bare Ru(0001) slab, reaction RuO4 → RuO3* + O* at a full inhibitor layer of 3-hexyne (bound by hexyne → C6H9* + ½ H2; 3.2 per nm²), in-plane cell area 1.57 nm², pressure of the gas 10 Pa by transition-state theory on optB88-vdW//r2SCAN+rVV10 (remark: not checked against measurements; from a constrained structure, not a true saddle; its electronic state is in doubt; the adsorbed precursor is ionized, so this holds only at about one per cell; the top may be a constrained point on the way into the layer; with estimated vibrations) → Arrhenius activation energy referenced to the adsorbed state at 250 °C 0.20 eV
a-WO3 surface (4.1 OH nm⁻²) representing the native oxide of tungsten, MoO2Cl2 adsorbed on a full inhibitor layer of 3-hexyne (bound by hexyne + H* → C6H11*; 2.7 per nm²), A = 1.46 nm² per cell by transition-state theory on r2SCAN+rVV10 (remark: not checked against measurements; one patch of a glass that a learned potential made; with estimated vibrations) → log10[k_des,mol (s⁻¹)] at 250 °C 12.9
bare W(110) slab, AlCl3 adsorbed on a full inhibitor layer of butanethiol (bound by BuSH → C4H9S* + ½ H2; 6.1 per nm²), in-plane cell area 1.48 nm², pressure of the gas 10 Pa by transition-state theory on rev-vdW-DF2//r2SCAN+rVV10 (remark: not checked against measurements; with estimated vibrations) → base-10 logarithm of the equilibrium fractional coverage of the intact adsorbate at 250 °C, without reactions -9.4
Mo(110), with half a layer of O in threefold hollows (2×1), reaction Ru(tmm)(CO)3 → Ru(CO)3* + tmm* (Ru(tmm)(CO)3 = tricarbonyl(trimethylenemethane)ruthenium), 1.12 nm² cell by optB88-vdW//r2SCAN+rVV10 (remark: r2SCAN+rVV10 missed its lab check on barriers; a lower, reacted state exists; crowded by its periodic images) → ΔE‡ (from the adsorbed state) 0.46 eV
bare cubic TaN(100), distorted, Mo(C6H6)2 adsorbed, in-plane cell area 1.54 nm², pressure of the gas 10 Pa by transition-state theory on optB88-vdW//r2SCAN+rVV10 (remark: not checked against measurements; a lower, reacted state exists; a structure isn't fully relaxed; its electronic state is in doubt; the ideal slab's distortion is peculiar to this cell) → base-10 logarithm of the equilibrium fractional coverage of the intact adsorbate at 250 °C, without reactions -3.5
amorphous SiO2 with 4.1 OH/nm², reaction O-[C10H23Si]* + HfCl4 → O-HfCl3* + [C10H23Si]Cl at a full inhibitor layer of (dimethylamino)dimethyl(octyl)silane (bound by SiMe2(nOct)(NMe2) + H* → SiC10H23* + C2H7N; 2.8 per nm²), A = 1.45 nm² per cell by rev-vdW-DF2//r2SCAN+rVV10 (remark: not checked against measurements; one patch of a glass that a learned potential made; the slab has a lower form) → reaction energy to the adsorbed products, relative to the separated reactants 1.53 eV, ΔEr for non-interacting reactants going to non-interacting products 0.92 eV
bare Cu(111), reaction AlEt3 → C6H14Al* + H* (by C-H scission; AlEt3 = triethylaluminium) at a full inhibitor layer of aniline (bound by aniline → C6H6N* + ½ H2; 5.4 per nm²), less one molecule per cell,, 1.48 nm² cell by r2SCAN+rVV10 → transition-state Bader charge of the reacting Cu atom 0.12 e, transition-state Bader charge of the reacting C atom -0.10 e, transition-state Bader charge of the reacting H atom -0.28 e
TiN(100) (clean surface), reaction [C4H9S]* + CCTBA → [C4H9S]Co2(CO)5(C6H10)* + CO (CCTBA = dicobalt hexacarbonyl tert-butylacetylene) at a full inhibitor layer of butanethiol (bound by BuSH → C4H9S* + ½ H2; 5.6 per nm²), less one molecule per cell,, in-plane cell area 1.78 nm², pressure of the gas 10 Pa by transition-state theory on r2SCAN+rVV10 (remark: not checked against measurements; a structure isn't fully relaxed; from a constrained structure, not a true saddle; its electronic state is in doubt; the final products' energy is unknown; the reference layer relaxed to a lower form; with estimated vibrations) → log₁₀ of the net reaction rate per surface site (s⁻¹) at 150 °C, side reactions ignored -50.5, log₁₀ of the net reaction rate per surface site (s⁻¹) at 250 °C, side reactions ignored -41.3, log₁₀ of the net reaction rate per surface site (s⁻¹) at 350 °C, side reactions ignored -35.0
hydroxylated wurtzite ZnO(0001), with 5.6 bridging OH per nm², reaction O-H* + RuCp2 → O-Ru(C5H5)* + CpH (RuCp2 = bis(cyclopentadienyl)ruthenium), 1.08 nm² cell by optB88-vdW//r2SCAN+rVV10 (remark: not checked against measurements; the polar slab has an unscreened field) → reaction energy to the adsorbed products, relative to the separated reactants 0.31 eV, ΔEr for non-interacting reactants going to non-interacting products 1.20 eV, desorption energy E_des of the gas-phase product 0.89 eV
aminated monoclinic HfO2(001), with 3.8 bridging NH2 and 3.8 bridging OH per nm², reaction [C4H9S]* + HfCl4 → Cl* + [C4H9S]HfCl3 at a full inhibitor layer of butanethiol (bound by BuSH + NH2* → C4H9S* + NH3; 3.8 per nm²), less one molecule per cell,, 1.06 nm² cell by ωB97M-V//r2SCAN+rVV10 (remark: not checked against measurements; in the adsorbed product the ligand only bridges to the surface; the slab has a lower form) → reaction energy to the adsorbed products, relative to the separated reactants -1.61 eV
wurtzite CoO(0001) with 5.7 bridging OH per nm² (a model of native cobalt oxide), reaction C3H9OSi* + H2O → C3H10OSi + OH* at a full inhibitor layer of (dimethylamino)trimethylsilane (bound by SiMe3(NMe2) + H* → SiC3H9* + C2H7N; 2.8 per nm²), A = 1.40 nm² per cell by rev-vdW-DF2//r2SCAN+rVV10 (remark: r2SCAN+rVV10 missed its lab check on layers' densities and losses; this method nearly closes the oxide's gap) → reaction energy to the adsorbed products, relative to the separated reactants -0.15 eV, ΔEr for non-interacting reactants going to non-interacting products 0.68 eV, annealed-surface reaction energy, separated reactants to separated products 0.58 eV, desorption energy E_des of the gas-phase product 0.83 eV
amorphous MoO3 with 4.1 OH per nm² (a model of molybdenum's native oxide), HfCl4 adsorbed on a full inhibitor layer of ethanol (bound by EtOH + OH* → C2H5O* + H2O; 3.4 per nm²), 1.46 nm² cell, gas at 10 Pa by transition-state theory on optB88-vdW//r2SCAN+rVV10 (remark: not checked against measurements; one patch of a glass that a learned potential made; with estimated vibrations) → base-10 logarithm of the equilibrium fractional coverage of the intact adsorbate at 250 °C, without reactions 0.0
GaN(0001) with 0.75 ML OH + 0.25 ML H2O on the surface Ga atoms, reaction O-H* + MoCl5 → O-MoCl4* + HCl, A = 1.05 nm² per cell by r2SCAN+rVV10 (remark: this method missed its lab check on barriers; a higher saddle may lie on the way; a lower, reacted state exists; includes a surface proton's move; other bonds change too; the polar slab has an unscreened field; the slab has a lower form) → ΔE‡ (from the adsorbed state) 1.18 eV
bare Pt(111) slab, reaction [C4H10O3P]* + Ru(tmm)(CO)3 → [C4H10O3P]Ru(tmm)(CO)2* + CO (Ru(tmm)(CO)3 = tricarbonyl(trimethylenemethane)ruthenium) at a full inhibitor layer of butylphosphonic acid (bound by BuPO3H2 → PC4H10O3* + ½ H2; 4.8 per nm²), in-plane cell area 1.67 nm², pressure of the gas 10 Pa by transition-state theory on rev-vdW-DF2//r2SCAN+rVV10 (remark: not checked against measurements; an unconfirmed saddle; with estimated vibrations) → Arrhenius activation energy referenced to the adsorbed state at 250 °C 1.64 eV, log10 of the surface reaction rate constant relative to the adsorbed state, k in s⁻¹, T = 250 °C -4.0, log10 of the rate constant of the reverse reaction in s⁻¹ at 250 °C 10.8, log10 γ (γ = reaction probability per collision) at 250 °C -19.7
Cl- and NH-capped β-Si3N4(0001) (6.0 and 6.0 sites/nm², respectively), HfCl4 adsorbed, A = 1.50 nm² per cell by r2SCAN+rVV10 → adsorption-induced change in cell dipole moment, positive with the positive end outward 0.02 e Å, zero-point vibrational energy correction to E_ads 0.01 eV, adsorption entropy ΔS_ads at 250 °C and 1 bar, harmonic approximation -157 J/(mol K)
adsorbate-free (111) surface of CoSi2 whose outermost trilayer is Si-Co-Si, reaction [C4H9S]* + HfCl4 → Cl* + [C4H9S]HfCl3 at a full inhibitor layer of butanethiol (bound by BuSH → C4H9S* + H*; 3.6 per nm²), less one molecule per cell,, in-plane cell area 1.10 nm², pressure of the gas 10 Pa by transition-state theory on rev-vdW-DF2//r2SCAN+rVV10 (remark: not checked against measurements; with estimated vibrations) → log₁₀ of the net reaction rate per surface site (s⁻¹) at 150 °C, side reactions ignored -7.0, log₁₀ of the net reaction rate per surface site (s⁻¹) at 250 °C, side reactions ignored -4.5, log₁₀ of the net reaction rate per surface site (s⁻¹) at 350 °C, side reactions ignored -2.9